Computed values

* alpha-aluminum oxide, O-site N, charge 0, spin 1/2, about C2 symmetry, nucleus: N with 4 Al at 1.89 to 2.02 Å, part of the defect and with the most spin: r²SCAN on HSE06 geometries (remark: in a test radical the isotropic part was over 25% off the all-electron value) ¹⁴N Fermi contact hyperfine constant 43.1 MHz, axial part b of the ¹⁴N hyperfine interaction (A∥ = a_iso + 2b) 38.3 MHz
* tetragonal copper dialuminide in I4/mcm, atomic site-swapping disorder, long-range order parameter S = 0.51, with 1 fully ordered and 0 fully disordered, static lattice, directionally averaged: LDA + Kubo-Greenwood on PBEsol geometries (remark: not checked against measurements; the lattice partly rebuilt itself on relaxing; a cell changed shape, which a film might not allow) residual (zero-temperature) resistivity 34.1 micro-ohm cm
* C2H5* → CH3* + CH2* on the N-terminated ε-TaN(10-11) surface: r²SCAN+rVV10//rev-vdW-DF2 (remark: not checked against measurements) surface reaction energy ΔE, each adsorbate in its own cell -0.45 eV
* wurtzite AlN with In on 33.3% of the cation sites, (0001) film at 0% biaxial strain, one quasi-random Al32In16N48 cell, single domain: r²SCAN (remark: not checked against measurements) elastic constant C11 326 GPa, elastic constant C12 127 GPa, elastic constant C13 102 GPa, elastic constant C33 331 GPa, elastic constant C44 90 GPa
* electron ionization of gaseous TiI with loss of a neutral iodine atom to leave Ti⁺ + 2e⁻: CCSD(T)//ωB97X-D3(BJ) (remark: not checked against measurements; includes a large, rough spin-orbit shift) thermodynamic threshold energy at 0 K 9.84 eV
* reaction Mo(C6H6)* → Mo* + C6H6* on Mo(110) precovered with 4.5 CN per nm², periodic surface cell of 1.12 square nanometres: rev-vdW-DF2 (remark: this method missed its lab check on clean surfaces' barriers; the layer rearranges into a higher form than its reference, and a lower one may exist; only an estimate, as no saddle converged) E_TS − E_IS, with the adsorbed reactant as initial state 2.55 eV, reverse activation barrier from the separately adsorbed products 2.12 eV
* gaseous V(OiPr)3, name: triisopropoxovanadium: binary-encounter-Bethe (BEB) theory on Hartree-Fock orbitals with an ωB97M-V threshold (remark: not checked against measurements; Hartree-Fock's electronic state may differ from DFT's) σ_ion (total, electron impact, 8 eV) 0.0589 Å², σ_ion (total, electron impact, 10 eV) 0.237 Å², σ_ion (total, electron impact, 12 eV) 0.538 Å², σ_ion (total, electron impact, 15 eV) 2.45 Å², σ_ion (total, electron impact, 20 eV) 8.66 Å², σ_ion (total, electron impact, 30 eV) 18.7 Å²
* dissociative electron ionisation of isolated C(OH) (products: C⁺, OH, 2 e⁻): CCSD(T)//ωB97X-D3(BJ) (remark: not checked against measurements) thermodynamic threshold energy at 0 K 16.64 eV
* amorphous In-Ga-O with In:Ga = 1:2, Ga atom (bonded to 4 O; 3.66 Å from the defect) at an O vacancy (charge 0; the missing O was bonded to 4 In; nearest metals In at 1.9 Å, In at 2.1 Å, In at 2.2 Å, Ga at 3.3 Å and In at 3.6 Å): r²SCAN (remark: not checked against measurements; a learned potential made the glass; with the core hole its sign may differ) initial-state gallium 1s core-electron binding energy minus its mean value in the film without defects -0.12 eV, initial-state gallium 1s core-electron binding energy minus that of the same atom without the defect -0.04 eV
* amorphous In-Ga-Zn oxide (In:Ga:Zn = 2:1:1), O atom (neighbours Zn at 1.89 Å (which has 3 O), Zn at 1.99 Å (4 O), In at 2.16 Å (4 O), In at 2.28 Å (6 O); 2.69 Å from the defect) at an O vacancy (charge 0; the missing O was bonded to 2 In and 2 Zn; nearest metals Zn at 1.6 Å, In at 1.9 Å, In at 2.2 Å, Zn at 2.4 Å and In at 3.5 Å): r²SCAN (remark: not checked against measurements; a learned potential made the glass; with the core hole its sign may differ) initial-state oxygen 1s core-electron binding energy minus its mean value in the film without defects 0.76 eV, initial-state oxygen 1s core-electron binding energy minus that of the same atom without the defect 0.48 eV
* the second transition state in the aqueous cleavage of the Si-Br bond of SiH2(SiH3)-Br (a cluster model of silicon after a halogen's etch) by HF2⁻, 3 further explicit waters, etchant at 1 mol/L, associative path; at this point: Si-O forms and Si-Br breaks: B3LYP-D4/C-PCM length of the Si–Br bond to the leaving group 4.103 Å, absolute value of the imaginary frequency 70 cm^-1, r(Si–O, forming) 3.275 Å, angle θ between the incipient bond and the bond to the leaving group (LG) 52 °
* NiB in Cmcm, axes a < c < b: RPBE + Boltzmann transport with electron-phonon scattering (remark: the same calculation in r2SCAN missed its lab check) ρ_a(295 K), phonon-limited 13.4 micro-ohm cm, ρ_ph along the b axis at 295 K 10.7 micro-ohm cm, electrical resistivity due to phonon scattering at 295 K, current along c 9.46 micro-ohm cm, phonon-limited electrical resistivity at 295 K from the direction-averaged conductivity 10.9 micro-ohm cm, phonon-limited electron mean free path at 295 K, calculated as ρλ divided by the phonon-limited resistivity 10.4 nm
* OH-terminated amorphous SiO2 (4.1 OH nm⁻²), MoCl5 adsorbed on a full inhibitor layer of acetic acid (bound by AcOH + OH* → C2H3O2* + H2O; 3.4 per nm²), 1.45 nm² periodic slab model: transition-state theory on optB88-vdW//r²SCAN+rVV10 (remark: not checked against measurements; one patch of a glass that a learned potential made; the slab has a lower form; with estimated vibrations) k_B T² d ln k_des/dT for molecular desorption at 400 °C 1.16 eV, 250 °C rate constant for desorption as the intact molecule, as log10(k/s⁻¹) 6.4, 400 °C rate constant for desorption as the intact molecule, as log10(k/s⁻¹) 8.9, 550 °C rate constant for desorption as the intact molecule, as log10(k/s⁻¹) 10.5
* Pca2_1 ZrO2 (011) slab in vacuum (8 cation layers), polar axis along c, 1×2 cell, OH⁻ added to the positive face and H⁺ to the negative face, 3 of each per 76 Å² cell: r²SCAN on r²SCAN+rVV10 geometries (remark: not checked against measurements) total energy of the corresponding bulk phase relative to the bulk m-phase (P21/c) 50.0 meV per cation
* the reaction Ru(C2H5)Cl(CO)3* → RuCl(CO)3* + C2H5* on Al-terminated RuAl(100): harmonic transition-state theory on r²SCAN+rVV10//rev-vdW-DF2 (remark: the same calculation in rev-vdW-DF2 missed its lab check on barriers) log10 of the rate constant of the forward reaction in s⁻¹ at 200 °C 8.0, log10 of the rate constant of the forward reaction in s⁻¹ at 300 °C 9.0, log10 of the rate constant of the forward reaction in s⁻¹ at 400 °C 9.7, lg(k_rev/s⁻¹) at 300 °C, site-normalised, unit coverages 1.3
* reaction NH3* + Cl* → NH2* + HCl* on the N/Ti-terminated TiN(100) surface: optB88-vdW//rev-vdW-DF2 (remark: the same calculation in rev-vdW-DF2 missed its lab check; freeing the products takes more than this barrier; a lower minimum lies just before the saddle; no saddle, and the path may rise further; a reactant or product has no intact minimum) energy barrier of the proposed pathway from the isolated adsorbed reactants 1.96 eV
* elementary step cyclo[CH(SiCl3)CHCHCHCH]_ads → Cp_ads + SiCl3_ads at the silicon-terminated CoSi2(111) surface: harmonic transition-state theory on rev-vdW-DF2 (remark: this method missed its lab check on barriers) log10 of the rate constant of the forward reaction in s⁻¹ at 200 °C -1.2, log10 of the rate constant of the forward reaction in s⁻¹ at 300 °C 1.0, log10 of the rate constant of the forward reaction in s⁻¹ at 400 °C 2.6, lg(k_rev/s⁻¹) at 300 °C, site-normalised, unit coverages -5.4, log10 of the reactive uptake coefficient per gas-surface collision at T = 300 °C -10.6
* β-Si3N4(0001) termination carrying 6.0 NH2 + 6.0 NH per nm², C atom (in C3H7Cl2Si; bonded to 2 H and 2 C) of the adsorbed product of the step N-H* + Si(nPr)Cl3 → N-Si(nPr)Cl2* + HCl, at a coverage of 0.67/nm²: PBEsol ΔSCF on r²SCAN+rVV10 geometries (remark: its lab check passed, but had no case like this; the product may have lower forms) carbon 1s ionisation energy referred to the adsorbate-free surface's vacuum level after calibration against a single measured line 289.10 eV
* gas-phase dissociative ionization e⁻ + B(O)Me → BO + CH3⁺ + 2 e⁻: r²SCAN-D4//ωB97X-D3(BJ) (remark: not checked against measurements) thermodynamic threshold energy at 0 K 14.75 eV
* the gas-phase dissociative electron attachment e⁻ + InCl(NH2)2 → InCl(NH2) + NH2⁻: CCSD(T)//ωB97X-D3(BJ) (remark: not checked against measurements) thermodynamic threshold energy at 0 K 2.32 eV
* amorphous In-Ga oxide (In:Ga = 2:1), O atom (bonded to 2 In and 1 Ga; 2.69 Å from the defect) at interstitial H (charge -1; as H on metal; nearest metals Ga at 1.8 Å, In at 1.8 Å, In at 2.9 Å, Ga at 3.0 Å and Ga at 3.3 Å): r²SCAN (remark: not checked against measurements; a learned potential made the glass; usually not the lowest form at this charge; without the cell's charged background, about 0.2 eV higher per unit of positive charge; with the core hole its sign may differ) initial-state oxygen 1s core-electron binding energy minus its mean value in the film without defects -0.14 eV, initial-state oxygen 1s core-electron binding energy minus that of the same atom without the defect -0.06 eV
* Si(001)-(2×1):H with one P atom in the nearest like top-layer position not directly bonded to the reaction site, which is itself not part of the H coverage, reaction SiHCl3(g) → SiHCl2* + Cl* (dissociative adsorption) at the two atoms of one dimer (bare Si and bare Si), hydrogen-free phosphorus atom, 2.36 nm² lateral cell: rev-vdW-DF2//r²SCAN+rVV10 (remark: not checked against measurements) E_ads of the unreacted molecule (negative = bound) -0.39 eV, reaction energy relative to the separated reactants -2.28 eV
* cubic diamond (carbon), substitutional Rh impurity, q = +1, n_def = 1 × 10²⁰ cm⁻³, no scattering by free carriers: HSE06 (partly with r²SCAN force constants) + T-matrix and Boltzmann transport (remark: the same calculation in r2SCAN missed its lab check on dopants that give free carriers; from a small supercell, whose images affect the defect strongly) relative decrease in lattice thermal conductivity κ_L at 300 K 77 %, increase in thermal resistivity at 300 K 1.3 m K/kW
* a free-standing (100) film of 6 cation layers cut from polar orthorhombic (Pca21) ZrO2, polar axis c, 1×2 cell, bare, doped with 1 Ti for Zr per 51 Å² cell, dopants in the middle layers: one-shot HSE06 on r²SCAN+rVV10 orbitals and geometries (remark: not checked against measurements; includes the doped film's leaving its phase) energy of solution of rutile TiO2 with formation of monoclinic ZrO2 -0.561 eV per Ti
* gaseous WCl2(NH2), name: amidodichlorotungsten: ωB97M-V without VV10//ωB97X-D3(BJ) permanent electric dipole moment 3.20 D
* As-site-doped GaAs (F-43m) with 3.4×10²⁰ Se atoms per cm³ (1.56% of that sublattice), periodic charge-neutral doping, pristine r2SCAN lattice constants, SOC not included: TASK on r²SCAN geometries (remark: the same calculation in HSE06 missed its lab check; the sampled k-points may miss some valleys) Fermi energy measured from the top of the valence band 2.073 eV, blue shift of the absorption edge 0.583 eV, m*_e,opt 0.195 mₑ, unscreened free-carrier plasma energy 1.56 eV
* SiO2 on Si(001), added N atom (bonded to 2 H at 1.01 Å and 1 Si at 1.72 Å; 0.6 Å into the amorphous SiO2 from the interface) at a Si dangling bond (backed by three Si, a model of the Pb1 centre) with added NH2 (charge 0; 0.6 Å into the amorphous SiO2 from the interface) in a stack: PBEsol ΔSCF on HSE06 geometries (remark: atoms' shifts narrowly missed their lab check; one small model of the interface) N 1s peak position in binding energy (zero at the Si VBM, one-point experimental calibration) 397.85 eV
* aqueous InCl2(H2O)-SbH2 + OH⁻ reaction (In–Sb cleavage, InSb cluster model), hydrolysis in 1 M etchant with 3 extra explicit solvent waters: LC-ωPBE-D3(BJ)/SMD//B3LYP-D4 (remark: this method missed its lab check; includes the metal's uptake of water; the metal may hold too few waters) complexation free energy at 25 °C (reactant complex minus separated reactants) -35.8 kJ/mol, Gibbs energy of the intermediate relative to the separated reactants (with the bond broken and no new group other than water on the metal, 25 °C) 65.9 kJ/mol, Gibbs energy ΔG of transition state 2 (transfer of hydrogen) relative to the infinitely separated reactants at 25 °C 84.8 kJ/mol, G(product complex) − G(separated reactants) at 25 °C 12.2 kJ/mol
* Ge in place of one Sc atom 2.6 Å below the Al/Sc-terminated Al3Sc(111) surface: RPBE on rescaled rev-vdW-DF2 geometries (remark: the same calculation in rev-vdW-DF2 missed its lab check on pure metals) formation energy of substitutional Ge on the Sc site (referenced to the elemental solids) 2.41 eV, E_segr from a like site at 4.9 Å depth to this site (negative if exothermic) -0.42 eV
* orthorhombic scandium digermanide in Cmcm: PBEsol (remark: not checked against measurements) ballistic conductance per unit area across the (001) plane 0.710 ×10¹⁵ S/m², ballistic conductance per unit area across the (100) plane 0.592 ×10¹⁵ S/m², ballistic conductance per unit area across the (010) plane 0.487 ×10¹⁵ S/m², ballistic conductance per unit area across the (110) plane 0.586 ×10¹⁵ S/m², ballistic conductance per unit area across the (101) plane 0.634 ×10¹⁵ S/m², ballistic conductance per unit area across the (011) plane 0.710 ×10¹⁵ S/m²
* Al_Hf at the 180° domain wall on (010) in polar orthorhombic Hf0.5Zr0.5O2 (space group Pca2_1), with the tetragonal pattern reversed and the polar layers in register, which is locally Pbca, cations ordered in planes that alternate along c, at +1% biaxial strain across the polar axis, charge -1, defect at (0, 0, 0) of the non-polar parent's cell, one defect per 53 Å² of wall: LDA on r²SCAN+rVV10 geometries (remark: not checked against measurements; uncorrected for its images' field, which can attract the wall) defect-to-DW binding energy (positive means attraction) 0.001 eV, absolute domain-to-domain energy difference of the defect 0.000 eV
* gaseous P(OMe)2, name: dimethoxophosphorus: ωB97X-D3(BJ) Hirshfeld charge of the phosphorus atom 0.20 e, charge on each OCH3 ligand (Hirshfeld) -0.10 e, integrated spin density on the P atom (Hirshfeld partitioning) 0.77, spin population on each methoxido ligand from Hirshfeld analysis 0.11